Q: What does r2SCAN give for tetragonal Ag2 Al1 Ga1 S4 [I-4, no. 82]?
A: The electron effective mass is 0.22 m_e.

Task: estimate the GLLB-SC result for tetragonal Na1 Nb1 O6 W1 [P-421m, no. 113] (+1% biaxial strain in the (001) plane, other dimensions held) (remark: doubtful).
Answer: electron effective mass 2.43 m_e

Task: estimate the rev-vdW-DF2 result for monoclinic Ga2 In2 S1 Se3 [Pm, no. 6].
Answer: electron effective mass 0.10 m_e

Task: estimate the PBEsol result for triclinic Ge1 O6 Si1 Sn1 [P1, no. 1] (+0.8% biaxial strain in the (010) plane).
Answer: electron effective mass 0.47 m_e

Task: estimate the r2SCAN result for trigonal Bi1 Br6 Cs1 Sn1 [P312, no. 149].
Answer: electron effective mass 0.72 m_e

Q: What does HSE06 give for BaAs3 [P21/c]?
A: The electron effective mass is 0.57 m_e.

Q: What does WC give for orthorhombic Ba2 Hg1 P2 [Cmc21, no. 36]?
A: The electron effective mass is 0.16 m_e.

Task: estimate the PBEsol result for orthorhombic Cd3 Se4 Sn2 Te1 [Imm2, no. 44] (remark: doubtful: the gap is so narrow that the bands may be inverted).
Answer: electron effective mass 1.18 m_e

Q: What does r2SCAN+rVV10 give for trigonal Br6 Ni2 Zn1 [P-31m, no. 162] (on the lattice of CdNi2Br6) (remark: doubtful)?
A: The electron effective mass is 1.87 m_e.

Q: What does mTASK give for vacancy-ordered double perovskite Rb2SeBr6 [Fm-3m] (at 2 GPa)?
A: The electron effective mass is 0.43 m_e.

Q: What does LDA give for tetragonal Br4 C1 [I-42m, no. 121] (at 1 GPa)?
A: The electron effective mass is 0.83 m_e.

Q: What does rSCAN give for MgZnO2 [P3m1]?
A: The electron effective mass is 0.28 m_e.

Task: estimate the HSE06+D3(BJ) result for XeC2O4F2 [C2/m] (at 6 GPa).
Answer: electron effective mass 1.67 m_e

Q: What does GLLB-SC give for Pb3Si3N8 [P-6]?
A: The electron effective mass is 0.32 m_e.

Task: estimate the PBEsol result for orthorhombic Mg5 Se4 Te1 [Immm, no. 71] (+1% biaxial strain in the (100) plane) (remark: doubtful).
Answer: electron effective mass 0.28 m_e

Task: estimate the LDA result for monoclinic Hf1 Pt1 S6 Ti1 [Cm, no. 8] (remark: doubtful).
Answer: electron effective mass 0.64 m_e

Q: What does r2SCAN+D3(BJ) give for Mo3SSe5 [Cm] (-1.5% biaxial strain in the (001) plane) (remark: doubtful)?
A: The electron effective mass is 0.60 m_e.

Q: What does rVV10 give for triclinic C7H6ClNO2 [P-1, no. 2] (remark: doubtful)?
A: The electron effective mass is 4.05 m_e.

Q: What does r2SCAN give for Pb4CdSe2Te3 [R3m]?
A: The electron effective mass is 0.56 m_e.

Task: estimate the r2SCAN result for tetragonal Cr1 K1 Li1 O4 [I-4, no. 82] (+2% biaxial strain in the (001) plane, other dimensions held).
Answer: electron effective mass 4.70 m_e

Task: estimate the r2SCAN+D3(BJ) result for trigonal Hf1 S4 Ti1 [P-3m1, no. 164].
Answer: electron effective mass 1.10 m_e

Q: What does LDA give for tetragonal Al2 Ge1 Mg1 N4 [I-42m, no. 121]?
A: The electron effective mass is 0.57 m_e.

Task: estimate the PBEsol result for rhombohedral In2 N5 Sc2 Y1 [R3m, no. 160] (+1.5% uniaxial strain along [0001], other dimensions held).
Answer: electron effective mass 0.34 m_e

Task: estimate the r2SCAN result for orthorhombic Cd1 Se1 Te4 Zn4 [Imm2, no. 44].
Answer: electron effective mass 0.11 m_e

Q: What does HSE06 give for orthorhombic Mg2 Pb1 Se2 Te1 [Immm, no. 71] (+2.25% uniaxial strain along [001], other dimensions held)?
A: The electron effective mass is 0.30 m_e.

Q: What does HLE17 give for monoclinic Ag2 Cd1 S3 Si1 Te1 [Cm, no. 8] (+0.8% biaxial strain in the (001) plane)?
A: The electron effective mass is 0.23 m_e.

Q: What does r2SCAN give for rhombohedral Al1 In1 Sb2 [R3m, no. 160] (+2% biaxial strain in the (0001) plane, other dimensions held)?
A: The electron effective mass is 0.04 m_e.

Task: estimate the r2SCAN result for monoclinic As2 Ca1 O8 Ti1 [C2/m, no. 12] (remark: doubtful).
Answer: electron effective mass 1.34 m_e

Q: What does r2SCAN+rVV10 give for trigonal Ag1 Mo2 O8 Sc1 [P-3m1, no. 164] (remark: doubtful)?
A: The electron effective mass is 1.47 m_e.

Q: What does r2SCAN+rVV10 give for triclinic C34H44 [P-1, no. 2] (at 3 GPa)?
A: The electron effective mass is 2.15 m_e.

Q: What does HSE06+D3 give for O1-NiO2 [P-3m1, no. 164] (+1.12% shear strain between [11-20] and [1-100]) (remark: doubtful)?
A: The electron effective mass is 0.85 m_e.

Q: What does PBEsol give for tetragonal Br1 Cl14 P3 [I4/m, no. 87] (-3% uniaxial strain along [110])?
A: The electron effective mass is 0.56 m_e.